Computed values

Crystal, Symmetry, System, Method, Remark, Result
Mg2CdZnSe4, Cm, -, MACE-MPA-0 (machine-learned potential), without LO-TO splitting, ω_max(Γ) 273 1/cm
ZnLaGe, #129, -, r2SCAN, -, mass density 6.315 g/cm³; ⟨dNN⟩ 2.863 Å; unit-cell parameter a 4.536 Å; unit-cell edge length c 7.077 Å; mean distance between the germanium site and the 4 closest atoms 2.736 Å
PbCsBr3, #167, -3% biaxial strain in the (0001) plane, rSCAN, -, calculated VBM–CBM gap 2.16 eV
CoVGe, #216, -, LDA, -, wavenumber of the lowest-lying optical phonon at the Brillouin zone centre (negative if imaginary) 262.6 1/cm
PtMoHf2, #123, -, HSE06, -, cell volume per atom 18.1 A^3/atom
Ga2Al2YSr, #44, -, SevenNet-l3i5 (machine-learned potential), -, cell volume per atom 21.6 A^3/atom
Rb3At2IBr3Cl3, #8, -, PET-MAD-S 1.6+D3(BJ) (machine-learned potential), -, modulus of rigidity (Hill average) 4.49 GPa; isotropic Young's modulus in the Voigt–Reuss–Hill (VRH) scheme 12.13 GPa; Poisson's ratio νH in the Hill approximation 0.350; longitudinal sound speed in the polycrystalline material 2.087 km s⁻¹; polycrystalline transverse sound velocity 1.001 km s⁻¹; Debye temperature ΘD from the average sound velocity 102.0 K
Al4PtNi, #123, -, r2SCAN, -, mass density 6.236 g/cm³; ⟨dNN⟩ 2.468 Å; average distance d_avg from Pt to the 8 nearest atoms 2.553 Å; average distance d_avg from Ni to the 8 nearest atoms 2.451 Å